Crystal & Space group & Functional & Remark & Mixing enthalpy with respect to R3m CsScS$_{2}$ and R3m RbScS$_{2}$ [meV per atom] \\
\hline
CsRb$_{3}$Sc$_{4}$S$_{8}$ & R3m & HISS & doubtful: it includes the strain energy of another functional's geometry & 4.112 \\
CsRbSc2S4 & Pm & r2SCAN+rVV10 & - & 5.639 \\